Simulation summary

According to r²SCAN, an H atom (of a hydroxyl; nearest O at 0.969 and 2.04 Å; its O has Ga at 1.87 Å (which has 4 O), Ga at 2.29 Å (5 O)) at interstitial H (charge -1; as a hydroxyl; nearest metals Ga at 2.4 Å, Ga at 2.6 Å, Ga at 2.7 Å, Ga at 2.7 Å and Ga at 2.8 Å) in amorphous In-Ga oxide (In:Ga = 1:5) (remark: such values missed their lab check, which had only other elements; a learned potential made the glass; metals trap two of the electrons, and in HSE06 such forms are almost never as stable as charge +1) has an electric quadrupole coupling constant C_Q of the ²H nucleus of 0.285 MHz and an EFG asymmetry parameter η of 0.06.
At the collision-limit rate theory on CCSD(T)//ωB97X-D3(BJ) level, the vapor-phase conversion of Ga(C2H5)F2 and Zn(C2H5)2 into Ga(C2H5)2F and Zn(C2H5)F by exchange of ligands (remark: not checked against measurements; no saddle was found, and the real rate may be far lower; the pair may be trapped as a complex) shows an upper bound on log10(k∞/cm³ molecule⁻¹ s⁻¹) at 100 °C of -9.6, an upper bound on log10(k∞/cm³ molecule⁻¹ s⁻¹) at 200 °C of -9.6, an upper bound on log10(k∞/cm³ molecule⁻¹ s⁻¹) at 300 °C of -9.6 and an upper bound on log10(k∞/cm³ molecule⁻¹ s⁻¹) at 400 °C of -9.7.
At the HSE06 on r2SCAN geometries level, a Zn atom (bonded to 3 O; to 4 O without the defect; 2.72 Å from the defect) at an O vacancy (charge +2; the missing O was bonded to 2 In and 2 Zn; nearest metals In at 2.3 Å, In at 2.6 Å, Zn at 2.7 Å, Zn at 3.0 Å and Zn at 3.1 Å) in amorphous In-Ga-Zn oxide (In:Ga:Zn = 2:1:3) (remark: such values missed their lab check; a learned potential made the glass) shows a ⁶⁷Zn C_Q of 50.7 MHz.
At the HSE06 on r2SCAN geometries level, an O atom (bonded to 2 In and 2 Zn; 3.89 Å from the defect) at interstitial H (charge -1; as a hydroxyl; nearest metals Zn at 2.4 Å, Zn at 2.6 Å, Zn at 2.7 Å, Zn at 2.9 Å and Zn at 3.0 Å) in amorphous In-Zn mixed oxide with a molar In-to-Zn ratio of 1:5 (remark: such values missed their lab check; a learned potential made the glass; it may ionize in a larger cell; metals trap two of the electrons, and in HSE06 such forms are almost never as stable as charge +1) shows a C_Q (e²qQ/h) of ¹⁷O of 2.81 MHz.
According to r²SCAN, an O atom (bonded to 3 Ga; 3.37 Å from the defect) at an O vacancy (charge +2; the missing O was bonded to 2 Ga and 1 Zn; nearest metals Ga at 2.0 Å, Ga at 2.1 Å, Zn at 2.5 Å, Ga at 3.6 Å and Zn at 3.7 Å) in amorphous Ga-Zn mixed oxide with a molar Ga-to-Zn ratio of 5:1 (remark: such values missed their lab check; a learned potential made the glass) has a C_Q (e²qQ/h) of ¹⁷O of 5.36 MHz and an EFG asymmetry parameter η of 0.20.
At the HSE06 level, an in-plane O_Te–O_Te neighbour pair in unsupported monolayer 2H-MoTe2 shows a q at EF = E_VBM + Eg/2 of 0.00 e, a maximum stable defect charge q_max of 0.00 e and a most negative stable charge state of -1 e.
According to rev-vdW-DF2, the band of the antisymmetric Si-C stretch of CH3 bonded to Si (mixed with the rock of CH3 bonded to Si; motion of the slab's own bonds; 2 modes per cell) at the reacting site after the step O-H* + SiMe3Cl → O-SiMe3* + HCl on amorphous SiO2 surface model (OH coverage = 4.1 nm⁻²) (1.5 nm² cell) (remark: one small patch, and a learned potential made the glass; the product may have lower forms) has a mean internuclear distance r of the bonds taking part in the stretch of 1.874 angstrom.
At the r2SCAN+rVV10 level, adsorbed CF4 on an unsupported WSe2 monolayer (coverage 0.66 per nm², intact) shows an E_def(surface) of 0.00 eV, an E_def(adsorbate) of 0.00 eV, an interaction energy (E_int) of the distorted fragments, adsorbate and surface of -0.18 eV, a nonlocal dispersion contribution to the adsorption energy of -0.14 eV, a ΔZPVE upon adsorption of 0.01 eV and a maximum adsorbate vibrational wavenumber (harmonic approximation) of 1238 cm⁻¹.
According to r²SCAN, a defect pair of an Y atom occupying a Zr lattice site and a N atom occupying an O lattice site in baddeleyite (zirconia) (charge +4, at a 3-fold site of O, C1 symmetry, local vibrational mode: the highest of 3, mainly a stretch of O-N) (remark: its lab check passed, but had no case like this; the structure may be metastable in r2SCAN) has an isotopic shift in harmonic frequency on replacing the defect's ¹⁴N with ¹⁵N of -24.9 cm⁻¹ and a harmonic isotopic shift on replacing ¹⁶O with ¹⁸O at a site 1.25 Å from the defect's N of -30.1 cm⁻¹.
At the r2SCAN ΔSCF on r2SCAN+rVV10 geometries level, a C atom (in C5H7O2; bonded to O and 2 C; one of 2 alike) of reacted acetylacetone (enol) (split into C5H7O2 (on La) and H (on O)) on La2O3(0001) (hexagonal phase, clean surface) (coverage 0.83 per nm²) (remark: its lab check passed, but had no case like this; other products may be lower; a little less sure, as it converged slowly) shows a BE(C 1s) relative to E_vac of the surface prior to adsorption (single-line experimental calibration) of 291.69 eV.
At the optB88-vdW on rev-vdW-DF2 geometries level, an ordered monolayer of the carboxylic acid C7HF5O2 (R-COOH → RCOO* + H*, R = pentafluorophenyl, H* on a surface anion) on clean rutile SnO2 (110) surface (remark: this kind of calculation missed its lab check; sensitive to the slab's thickness) shows a packing density with the lowest energy per molecule among 1.86, 2.33 and 3.11 of 1.86 molecules/nm².
At the r2SCAN+rVV10 on rescaled r2SCAN geometries level, the V_B–F complex in zirconium diboride in No. 191 (F next to 3 Zr and 4 B) (remark: not checked against measurements) shows a binding energy of interstitial fluorine to the vacancy excluding ZPE (positive for attraction) of 3.36 eV and a trapping energy of interstitial fluorine at the vacancy (positive if trapping is favourable, including r2SCAN zero-point energy) of 3.37 eV.
According to HSE06, a defect pair of a Li atom occupying a Ga lattice site and a Be atom occupying a Ga lattice site in beta-gallium oxide (in its lowest form at each charge) (remark: not checked against measurements) has an Ω_rel for q = -1 with EF at the valence-band maximum of 0.6 Å³, a relaxation volume for q = -1, EF at the CBM of -6.8 Å³, a biaxial strain coefficient of the formation energy ((001) plane, tensile strain positive) in charge state -1, Fermi energy at the valence-band maximum of -5 meV/% and a slope of defect formation energy vs. tensile strain, uniaxial stress along [100], charge -1, Fermi level at the valence band edge of 9 meV/%.
According to rev-vdW-DF2 on r2SCAN+rVV10 geometries, the reaction Si-O + H2S → Si-SH + H-O of one molecule with one Si-O bond in HfSiO4 glass (at one 1.62 Å bond picked as typical, with the attacked Si bonded to 4 O, and the leaving O to 2 Si at an angle of 138° to the bond) (remark: the same calculation in r2SCAN+rVV10 missed its lab check on reaction energies; a learned potential made the glass; other bonds change too; the search is unsure in glasses with a metal) has a product-state energy with the free molecule plus empty glass as the zero of energy (negative = more stable) of 0.65 eV.
According to LDA, polar orthorhombic (Pca21) ZrO2 with Al on 3.12% of the cation sites and H on 1.56% of the anion sites (stress-free, one quasi-random Zr31AlO63H cell, uniform polarization reversal with the polar and spacer layers swapping roles) (remark: the same calculation in r2SCAN+rVV10 missed its lab check; real films switch at far lower fields) has a homogeneous-switching coercive field from the path's steepest slope, forward of 9.8 MV/cm and an Ec,int from the path's maximum slope, backward direction of 7.9 MV/cm.
According to r²SCAN, an O atom (bonded to 4 In at 2.12 to 2.27 Å) (the lower in coupling of 2 such) in amorphous mixed oxide of indium, gallium and zinc in the atomic proportions 10:1:1 (defect-free, quenched sample 7) (remark: such values missed their lab check; a learned potential made the glass) has a C_Q (e²qQ/h) of ¹⁷O of -2.76 MHz and an EFG asymmetry parameter η of 0.71.
According to r2SCAN with HSE06 band edges, Ta on In's site in InAl3As4 in P-43m (an ordered alloy, in the growth that favours it most, with chemical potentials relative to the elements of -0.93 eV for Ta and -0.44 eV for In) (remark: not checked against measurements) has an energy of formation for net charge +2 with the electron chemical potential at the VBM of 1.24 eV, an energy of formation for net charge +1 with the electron chemical potential at the VBM of 1.76 eV, an energy of formation for net charge 0 with the electron chemical potential at the VBM of 2.75 eV, an energy of formation for net charge -1 with the electron chemical potential at the VBM of 4.99 eV, an energy of formation for net charge -2 with the electron chemical potential at the VBM of 7.64 eV and a formation energy with the Fermi level at midgap of 2.75 eV.
At the PBEsol level, the band of the skeletal bend at CH bonded to two C and two Mo (the lower in wavenumber of 2 such; 2 modes per cell) at the reacting site before the step C5H5* → C5H4* + H* (earlier: Cp is adsorbed alone) on bare Mo(110) surface (1.1 nm² cell) (remark: such values missed their lab check in r2SCAN+rVV10) shows a mean harmonic wavenumber weighted by IR intensity of 552 cm⁻¹.
At the HSE06 level, a Se atom occupying an O lattice site in sapphire (alumina) (charge +4, Se relaxed off the site, like an interstitial beside a vacancy) shows an on-site IFC of Se (softest axis) of 9.4 eV/Å², a middle eigenvalue of the on-site force-constant matrix of Se of 32.8 eV/Å² and an on-site IFC of Se (stiffest axis) of 37.5 eV/Å².
At the r²SCAN level, C at the asymmetric 61.9° grain boundary (1 -5 5)/(-7 -1 1) (Σ17) in fluorite CoSi2 (lowest arrangement found, 3.96 solute atoms per nm²) (remark: not checked against measurements; a lower structure may exist) shows a total segregation energy divided by the number of solute atoms (from the most stable site in bulk CoSi2, negative if bound) of -1.22 eV.
At the HISS level, a defect pair of a Mg atom occupying a Si lattice site and a Ge atom occupying a Si lattice site in 4H-silicon carbide (on the hexagonal site of Si and the quasi-cubic site of Si, net spin 2 μB at charge 0 and 1 μB at charge -1) (remark: the pair isn't bound at some charges) shows an offset ΔQ of the potential energy curve minima for charge states 0 and -1 of 0.82 amu^½ Å and a maximum displacement of any atom between the q = 0 and q = -1 geometries of 0.07 angstrom.
At the PBEsol ΔSCF on r2SCAN+rVV10 geometries level, a surface Pt atom (bonded to 9 Pt, and to F of the adsorbate; 0.1 Å above the adsorbate-free surface's top heavy atom; one of 2 alike) beside reacted XeF2 (split into Xe (on Pt) and 2 × F (on Pt)) on pristine Pt(111) (coverage 0.94 per nm²) (remark: its lab check passed, but had no case like this; other products may be lower) shows a Pt 4f7/2 binding energy (referenced to the Fermi level, calibrated to one measured line) of 71.40 eV and a ΔBE(Pt 4f7/2) vs. the substrate peak of 0.34 eV.
At the level of a collision-limit estimate on ωB97M-V//PBE0-D3(BJ) with Lindemann falloff, the gas-phase reaction BH2N(C(CH3)(NCH3))(CH3) → BHN(C(CH3)(NCH3))(CH3) + H (remark: not checked against measurements) shows a common logarithm of an upper bound to k in s⁻¹ at 300 °C, N2 bath gas at 100 Pa of -15.2.
At the r²SCAN level, an O atom (bonded to 2 In and 1 Ga; 2.77 Å from the defect) at interstitial H (charge -1; as H on metal; nearest metals Zn at 1.6 Å, Ga at 1.8 Å, In at 3.1 Å, In at 3.3 Å and In at 3.3 Å) in amorphous mixed oxide of indium, gallium and zinc in the atomic proportions 3:1:1 (remark: not checked against measurements; a learned potential made the glass; usually not the lowest form at this charge; without the cell's charged background, about 0.2 eV higher per unit of positive charge; with the core hole its sign may differ) shows an O 1s XPS binding energy shift (initial-state approximation) referenced to the mean of all O sites in the defect-free film of -0.52 eV and an O 1s BE shift (initial state only, same atom, defective minus pristine) of 0.16 eV.
According to LAK on r2SCAN geometries, an O atom (bonded to 1 Ga and 2 Zn; 2.67 Å from the defect) at interstitial H (charge -1; as H on metal; nearest metals Zn at 1.6 Å, Zn at 1.7 Å, Ga at 2.5 Å, Zn at 2.9 Å and Zn at 2.9 Å) in amorphous Ga-Zn mixed oxide with a molar Ga-to-Zn ratio of 1:2 (remark: such values missed their lab check; a learned potential made the glass; usually not the lowest form at this charge; includes a lasting rearrangement of the glass) has a C_Q (e²qQ/h) of ¹⁷O of 4.89 MHz.
According to PBEsol with spin-orbit coupling, single-layer NbOBr2 with the NbOI2-type structure (at +2% strain along the halogen-bridged axis with the other axis held, relaxed from a polar start) (remark: not checked against measurements) has a calculated bandgap energy of 0.7 eV.
According to RPBE on rescaled r2SCAN geometries, the V_Al–He complex in Ni2Al3 in No. 164 (the lowest of the inequivalent Al sites, He next to 5 Ni and 3 Al) (remark: not checked against measurements; a lower form may have been missed; includes the vacancy's move to another kind of site) has a binding energy of interstitial helium to the vacancy excluding ZPE (positive for attraction) of 0.05 eV and a trapping energy of interstitial helium at the vacancy (positive if trapping is favourable, including r2SCAN zero-point energy) of 0.09 eV.
At the r2SCAN+rVV10 level, a C atom (bonded to 2 O, and to N and 2 Ta of the surface) of intact adsorbed CO2 on distorted, bare (100) slab of cubic TaN (coverage 0.65 per nm²) (remark: the thin slab distorts; the surface is metastable, as it has a lower form; a bond of the surface opens) shows a bond distance R(C–O) of 1.37 angstrom, an adsorbate–surface C–N bond length of 1.41 angstrom, an adsorbate–surface C–Ta bond length of 2.27 angstrom and a Δz above the uppermost heavy atom of the adsorbate-free surface of 1.0 angstrom.
According to PBEsol, perovskite-phase SrZrO3 with La occupying 1 of the Sr sites and N occupying 1 of the O sites in 8 formula units (lowest arrangement found, stress-free, space group Pm, pseudocubic axes a ≤ b ≤ c) (remark: not checked against measurements; includes local shifts around the defects) has a mean Zr polar displacement along the a axis of 0.000 angstrom, a mean polar displacement Δ_Zr along b of 0.006 angstrom and an average c-axis polar displacement of zirconium atoms of 0.000 angstrom.
At the r²SCAN level, an In atom (bonded to 4 O and 1 H; to 5 O without the defect; 1.92 Å from the defect) at an O vacancy with one H 3.6 Å away (charge -1; as H on metal; the missing O was bonded to 1 In and 3 Zn; the metals nearest to the vacant site are In at 2.0 Å, Zn at 2.1 Å, In at 2.4 Å, In at 2.6 Å and Zn at 3.1 Å) in amorphous In-Zn oxide (In:Zn = 1:1) (remark: such values missed their lab check, which had only other elements; a learned potential made the glass; it may ionize in a larger cell; metals trap two of the electrons, and in HSE06 such forms are almost never as stable as charge +1) shows a QCC C_Q for In-115 of 145 MHz and an EFG asymmetry parameter η of 0.30.
According to r2SCAN+rVV10, the reaction As-Se + H2 → As-H + H-Se of one molecule with one As-Se bond in As2Se3 glass (at one 2.67 Å bond picked for a low transition state, with the attacked As bonded to 3 Se, and the leaving Se to 2 As at an angle of 108° to the bond) (remark: a learned potential made the glass) has a zero-point contribution to the precursor-state energy (referenced to the gas-phase molecule and pristine glass) of 0.11 eV, a transition-state ΔZPE with respect to the free molecule and the bare glass of 0.08 eV and a zero-point vibrational energy correction to the reaction energy (isolated molecule and bare glass as reactants) of 0.14 eV.
According to r2SCAN ΔSCF on r2SCAN+rVV10 geometries, a surface Ti atom (bonded to 5 N, and to Cl of the adsorbate; level with the adsorbate-free surface's top heavy atom) beside reacted SiH3Cl (split into SiH3 (on N and Ti) and Cl (on Ti)) on pristine TiN (100) facet (coverage 0.86 per nm²) (remark: its lab check passed, but had no case like this; its calibration, in a metal, may not carry over; other products may be lower) has a Ti 2p3/2 binding energy (referenced to the Fermi level, calibrated to one measured line) of 454.92 eV.